crystal & symmetry & functional & avg. NN distance at the Sn site (6 neighbors) [Å] \\
\hline
SnPtS₄ & P2/m & rev-vdW-DF2 & 2.583 \\
ordered Sn₀.₅Si₀.₅O₂ & P2₁/c & PBE & 2.065 \\
ordered Sn₀.₇₅Si₀.₂₅O₂ & C2/m & r²SCAN & 2.058 \\
SnSiO3 & P2/c & r²SCAN & 2.504 \\